Calculated properties

[harmonic transition-state theory on rev-vdW-DF2] Co(NO)_ads → Co_ads + NO_ads on cobalt (0001) (remark: this method missed its lab check on barriers; a ligand is bound by another atom than usual): log10 of the forward rate constant in s⁻¹ (200 °C) = 10.7, log10 of the forward rate constant in s⁻¹ (300 °C) = 11.1, log10 of the forward rate constant in s⁻¹ (400 °C) = 11.4
[DFT (r2SCAN)] Ga-substituted polar orthorhombic ZrO₂ with Ga on 6.25% of cation sites and 1.56% of the O sites vacant to compensate it, coherently strained (001) film, -2% biaxial, disorder represented by one Zr₃₀Ga₂O₆₃ quasirandom cell, single ferroelectric domain, 1-axis long, 3-axis parallel to the fluorite-referenced polarization (remark: not checked against measurements; functionals disagree widely): piezoelectric constant e33 = -0.30 C/m²
[HSE06 on r²SCAN+rVV10 geometries] Y-substituted polar orthorhombic ZrO₂ with Y on 6.25% of cation sites and 1.56% of the O sites vacant to compensate it, film orientation (001), biaxial strain -1%, one Zr₃₀Y₂O₆₃ SQS, switching path: uniform, via tetragonal (remark: not checked against measurements): switching barrier = 30.7 meV per formula unit
[a collision-limit estimate on PBE0-D3(BJ)] gas-phase reaction MnCp(CO)2(PMe3) → MnCp(CO)(PMe3) + CO (remark: not checked against measurements): log10 of an upper bound on the high-pressure rate constant in s⁻¹ (200 °C) = -2.1, log10 of an upper bound on the high-pressure rate constant in s⁻¹ (300 °C) = 1.7, log10 of an upper bound on the high-pressure rate constant in s⁻¹ (400 °C) = 4.3
[harmonic transition-state theory on rev-vdW-DF2] elementary step Hf(NH₃)Cl₂* → Hf(NH₂)Cl₂* + H* at the Hf/N-terminated (100) surface of HfN (remark: this method missed its lab check on barriers; the program warned about an electronic state; the barrier may be too low, as DFT didn't follow the whole path): log10 of the forward rate constant in s⁻¹ (200 °C) = 7.0, log10 of the forward rate constant in s⁻¹ (300 °C) = 7.9, log10 of the forward rate constant in s⁻¹ (400 °C) = 8.5, log10 of the backward rate constant in s⁻¹ (300 °C, per site at unit coverages) = -0.4
[r²SCAN+rVV10] chromium atom replacing sulfur in a free-standing 2H-MoS₂ monolayer (remark: a lower bound, as the guest's own compounds aren't counted; not checked against measurements): formation energy when neutral (Mo-rich, with Cr from bcc Cr) = 2.39 eV, formation energy when neutral (S-rich, with Cr from bcc Cr) = 3.78 eV
[scalar-relativistic r²SCAN] pair of neutral Ge and Cs atoms in vacuum, lowest unrestricted SCF solution located: net number of unpaired spins (0.8 Å apart) = 1, net number of unpaired spins (0.9 Å apart) = 1, net number of unpaired spins (1 Å apart) = 1, net number of unpaired spins (1.1 Å apart) = 1, net number of unpaired spins (1.2 Å apart) = 1, net number of unpaired spins (1.3 Å apart) = 1
[DFT (r2SCAN)] low-density amorphous InGaZnO₄ (5.24 g/cm³), Ga atom (bonded to 4 O; 3.90 Å from the defect) at an O vacancy (charge +2; the missing O was bonded to 2 In and 1 Zn; nearest metals In at 2.0 Å, In at 2.1 Å, Zn at 2.3 Å, Ga at 3.1 Å and Zn at 3.2 Å) (remark: not checked against measurements; a learned potential made the glass; includes a lasting rearrangement of the glass; without the cell's charged background, about 0.2 eV higher per unit of positive charge; with the core hole its sign may differ): initial-state Ga 1s binding-energy shift (relative to its element's mean in the defect-free film) = 0.34 eV, initial-state Ga 1s binding-energy shift (relative to the same atom without the defect) = 0.33 eV